| formula | space group | case | method | remark | Si-29 contact hyperfine constant [MHz] | ²⁹Si anisotropic HFCC A_aniso (A∥ = A_iso + 2A_aniso) [MHz] |
|---|---|---|---|---|---|---|
| diamond cubic elemental silicon | Fd-3m, cubic | Pt-H pair (Pt_Si–H_i), charge 0, spin 1/2, about Cs symmetry, nucleus: Si with 4 Si at 2.36 to 2.38 Å, 3.89 Å from the atom with the most spin, mean of 2 alike | HSE06 | the isotropic part lacks core polarization | -14.9 | -2.86 |
| β-carborundum | - | substitutional B on the Si site, 3C polytype, charge 0, spin 1/2, about C3v symmetry, nucleus: Si with 4 C at 1.88 to 1.91 Å, 4.9 Å from the atom with the most spin, mean of 3 alike | PBEsol on HSE06 geometries | the isotropic part lacks core polarization | -3.91 | -2.34 |